Computed values

When the reaction Mo(acac)3(g) + 3/4 NH3(g) → Mo(s) + 3 CH3CHO(g) + 21/8 C2H4(g) + 3/4 HCN(g) + 3 CO(g) (acac: acetylacetonate) is calculated with ωB97M(2) with measured sublimation enthalpies (remark: the same calculation in ωB97M-V missed its lab check), the heat of reaction at 298 K (ΔH) is 6.73 eV. We ran ωB97M-V with measured sublimation enthalpies on rhodium deposition via RhH(PF3)4(g) + 1/3 CH3CH2I(g) → Rh(s) + 4 PF3(g) + 1/6 I2(g) + 2/3 CH4(g) (remark: this method missed its lab check) and found that its heat of reaction at 298 K (ΔH) is 1.10 eV. When the reaction Ir(CH2CHCHCH2)Cp(g) + 9 HCOOH(g) → Ir(s) + 18 CO(g) + 29/2 H2(g) is calculated with ωB97M(2) with measured sublimation enthalpies (remark: the same calculation in ωB97M-V missed its lab check), the heat of reaction at 298 K (ΔH) is 12.90 eV. We ran ωB97M-V with measured sublimation enthalpies on the reaction Ru(CH2CHCHCH2)(PhEt)(g) + 12 HCOOH(g) → Ru(s) + 24 CO(g) + 20 H2(g) (PhEt: ethylbenzene) (remark: this method missed its lab check) and found that its heat of reaction at 298 K (ΔH) is 18.28 eV.